Simulation summary

Formula, Case, Method, Remark, "Pt 4f7/2 binding energy (referenced to the Fermi level, calibrated to one measured line) [eV]", Pt 4f7/2 binding energy shift relative to the substrate peak [eV], Pt 4f7/2 BE shift from the substrate line (initial-state part only) [eV], Final-state component of the Pt 4f7/2 CLS (referenced to the substrate line) [eV]
"p(2×2)-O/Pt(111) (0.25 ML, fcc hollow)", "surface Pt atom (bonded to O and 9 Pt, and to Ru of the adsorbate; 1.1 Å below the adsorbate-free surface's top heavy atom) beside the adsorbed product of the step Ru(dmbd)(CO)3 → C9H9O3Ru* + H* (Ru(dmbd)(CO)3 dissociates at a C-H bond of one of the diene's methyls; dmbd = 2,3-dimethylbutadiene), 0.94 nm⁻² coverage", r²SCAN ΔSCF on r²SCAN+rVV10 geometries, "its lab check passed, but had no case like this; the program warned about the relaxation's electronic state; the product may have lower forms", 71.45, 0.39, 0.20, 0.19